DFT results

| compound | space group | method | result |
|---|---|---|---|
| monoclinic GeTe2 | C2/c | r2SCAN+rVV10 | σ_abs/V for a small spherical nanoparticle in water at λ = 400–700 nm 10 μm²/μm³; σ_abs/V for a small spherical nanoparticle in water at λ = 700–1350 nm 3.2 μm²/μm³ |
| orthorhombic CrO | Cccm | r2SCAN+U shifted to the HSE06 gap | refractive index na at 589 nm 2.52; refractive index at 589 nm for light polarized along b 2.64; refractive index along the c axis at 589 nm 2.35 |